Simulation summary

LAK + Boltzmann transport with a constant mean free path gives tetragonal Pt3Ga (P4/mbm, no. 127) (r2SCAN structure) (remark: not checked against measurements) a three-axis average of the transverse orbital MR at a field-mean free path product of 100 T nm of 2.3 %, a three-axis average of the transverse orbital MR at a field-mean free path product of 1000 T nm of 54 %, a longitudinal orbital magnetoresistance Δρ/ρ at Bℓ = 100 T nm, averaged over three axes of 1.2 % and a longitudinal orbital magnetoresistance Δρ/ρ at Bℓ = 1000 T nm, averaged over three axes of 22 %.
ωB97M-V//ωB97X-D3(BJ) gives the gas-phase dissociative electron attachment e⁻ + BMe2(OH) → BMe2 + OH⁻ (remark: not checked against measurements) a thermochemical reaction threshold ΔE(0 K) of 4.72 eV.